Calculated properties

In the lab, CoNi (Fm-3m) shows an ordered moment of 1.8 μB (for Co, neutron diffraction) and a saturation moment per atom of 1.2 μB (extrapolated to 0 K and infinite field, magnetic induction). At the r2SCAN level, intermetallic CoNi [Pmma] shows a maximum local magnetic moment of 2.04 μB, a saturation magnetization of 1.45 T, a magnitude of the spin polarization at the Fermi level of 52 % and a ferromagnetic stabilization energy relative to the lowest competing magnetic order of 102 meV per magnetic atom.

At the r2SCAN level, the titanium tin nitride Ti₆Sn₂N [I4/mmm] (remark: the magnetic order is undecided) shows a maximum local magnetic moment of 0.30 μB, a saturation magnetization of 0.00 T, a magnitude of the spin polarization at the Fermi level of 0.00 % and a ferromagnetic stabilization energy relative to the lowest competing magnetic order of -2.4 meV per magnetic atom.

At the r2SCAN level, the aluminum vanadium oxide Al₂VO₄ [Imma] shows a maximum local magnetic moment of 2.07 μB, a saturation magnetization of 0.00 T and a ferromagnetic stabilization energy relative to the lowest competing magnetic order of -293.1 meV per magnetic atom.

According to r2SCAN, the tantalum nickel germanide Ta₂Ni₃Ge [P6₃/mmc] has a maximum local magnetic moment of 0.59 μB, a saturation magnetization of 0.44 T, a magnitude of the spin polarization at the Fermi level of 3 % and a ferromagnetic stabilization energy relative to the lowest competing magnetic order of 20 meV per magnetic atom.